Simulation summary

crystal  space group  functional  result
tetragonal ZrTi2Ta  P4/mmm  r2SCAN  nearest-neighbour bond length d(Ti–Ta) 2.82 Å; nearest-neighbour bond length d(Zr–Ti) 3.03 Å
Nb5Ru6Pt  Immm  r2SCAN  computed Eg (with SOC) 0.00 eV
tetragonal Ba2IrAgC  P4/mmm  r2SCAN  number of 2p electrons per carbon atom in filled states 3.6; barycentre of the filled part of the C 2p band referenced to the Fermi energy -3.00 eV
Mg2Ni3Cu  R-3m  r2SCAN  mean Mg Bader volume 5.7 Å3; mean Ni Bader volume 16.9 Å3; mean Cu Bader volume 16.2 Å3